DFT results

When the reaction Si-H* + SiMe3(NMe2) → Si-NMe2* + SiHMe3 (SiMe3(NMe2) = (dimethylamino)trimethylsilane) on alpha-cristobalite SiO2(101) with 4.9 surface Si-H sites/nm² (1.63 nm² periodic slab model) is calculated with ωB97M-V//r²SCAN+rVV10 (remark: r2SCAN+rVV10 missed its lab check on barriers), the Ea from the adsorbed state is 1.49 eV and the transition-state energy relative to the separated reactants is 1.00 eV.
We ran HSE06-D3(BJ)//r²SCAN+rVV10 with a CCSD(T) cluster correction on the etch step (*Si)GeH(OH)2 + HCl(g) → *SiH + GeHCl(OH)2(g) (HCl breaking the last Ge-Si back bond) on slab of Si(111) whose top-layer atoms are each capped with one H (lateral cell size: 1.15 nm²) (remark: r2SCAN+rVV10 missed its lab check on barriers) and found that its energy barrier from the adsorbed reactants to the transition state is 1.82 eV, its transition-state energy relative to the separated reactants is 1.53 eV and its backward barrier from the surface-bound products is 2.02 eV.